| Formula | Symmetry | System | Functional | Remark | Result | lab value |
|---|---|---|---|---|---|---|
| SrScGa8 | C2/m | - | PET-OMat-S (machine-learned potential) | - | formation energy -0.31 eV/atom | - |
| titanium(IV) oxide (anatase) | - | - | Buckingham (force field) | - | energy relative to the C2/m structure -53.23 meV/atom | - |
| trigonal B2AsSb | P3m1, no. 156 | -1.6% (0001) biaxial strain | PET-OMAD-S (machine-learned potential) | - | energy relative to the unstrained cell 6.822 meV/atom; mean in-plane stress, positive in tension -4.467 GPa | - |
| rhombohedral Al4C3 | R-3m | +3.6% biaxial strain in the (11-20) plane | DFT-PBE | - | energy relative to the unstrained cell 30.65 meV/atom; mean in-plane stress, positive in tension 11.12 GPa | - |
| Nb2O5 | Pmm2 | +0.5% biaxial strain in the (010) plane | DFT (LDA) | - | calculated band gap 1.23 eV | unstrained Nb2O5 (U3O8 type): band gap = 3.3 eV |
| tetragonal ordered Nb0.8Ta0.2N | I4/mmm, no. 139 | - | DFT-PBE | - | formation energy -0.95 eV/atom | - |
| tetragonal Rb3NbSe4 | I-42m, no. 121 | - | revTPSS | doubtful | hole mass (harmonic mean over directions) 3.153 m_e | - |
| tetragonal TiV4Si3 | I4/mcm, no. 140 | -3% (001) biaxial strain | DFT (r2SCAN) | - | volume 12.7 Å³/atom | - |
| CuPt-ordered GaP0.5As0.5 | R3m, no. 160 | - | DFT-PBEsol | - | elastic constant C33 159.2 GPa; elastic constant C44 42.46 GPa; Poisson's ratio (Hill average) 0.241; Vickers hardness (empirical estimate) 7.262 GPa; longitudinal speed of sound in a polycrystal 5.437 km/s; transverse speed of sound in a polycrystal 3.174 km/s | - |
| orthorhombic ordered Ge0.5Si0.5O2 | Cmmm, no. 65 | -1% (100) biaxial strain | RPBE | - | calculated band gap 2.67 eV | - |
| fcc elemental ruthenium | - | - | DFT-PBEsol | - | density of states within about 0.2 eV of the Fermi level 1.049 states/eV per atom; mean Fermi velocity 6.917 10⁵ m/s; shear modulus (Hill average) 207.3 GPa; Young's modulus (Hill average) 517.4 GPa; elastic constant C11 522.6 GPa; elastic constant C12 252.1 GPa | Ru (P63/mmc): Young's modulus = 414 GPa (static); Ru (hcp, P63/mmc): shear modulus = 173 GPa (298 K, annealed) |
| trigonal ScGe2SbTe5 | P3m1, no. 156 | - | PBE0 | - | calculated smallest direct gap 1.274 eV | - |
| tetragonal HoAgSe2 | I41/amd, no. 141 | - | DFT (r2SCAN) | doubtful | density of states within about 0.2 eV of the Fermi level 0.359 states/eV per atom; spin polarisation near the Fermi level -74.95 % | - |
| orthorhombic ordered TlGaSe0.5Te1.5 | Fmm2, no. 42 | - | DFT-PBE | doubtful: the gap is so narrow that the bands may be inverted | hole mass (harmonic mean over directions) 0.356 m_e | - |
| trigonal YScAlN3 | P3m1, no. 156 | - | DFT-PBE | - | elastic constant C33 410.5 GPa; elastic constant C44 112.6 GPa; hole mass (harmonic mean over directions) 0.426 m_e | - |
| fluorite-type nickel disilicide | - | - | DFT-PBE | - | bulk modulus 144 GPa | - |